First-principles data

| formula | space group | functional | result |
|---|---|---|---|
| CsCl-type ScAg | - | GGA-PBEsol | N(E) within ~0.2 eV of E$_F$ 0.819 states/eV per atom; mean magnitude of the group velocity on the Fermi surface 4.524 10⁵ m/s |
| MgTiS3 | P1 | r2SCAN meta-GGA | volume per atom 20.0 Å³/atom |
| SnTiO2S | Pmm2 | DFT-LDA | calculated bandgap 0.00 eV |
| orthorhombic BaI2 | Pnma | PBE+D3(BJ) | ΔE (vs. P$\bar{6}$2m phase) -1.62 meV/atom |